Simulation summary

a mean-field microkinetic model on optB88-vdW//rev-vdW-DF2 (worse than guessing on published processes) gives thermal ALD growth of Rh on the Rh(111) surface by alternating pulses of (η5-C5H5)Rh(C2H4)2 and N2H4 (doses: 10 Pa for 2 s then 100 Pa for 10 s, with 5 s purges) (remark: this model missed its lab check; the model has no sink for the precursor's carbon, so any that stays limits growth; self-limited growth) a net growth per cycle (GPC) of Rh at 400 °C of 2.5 atoms/nm².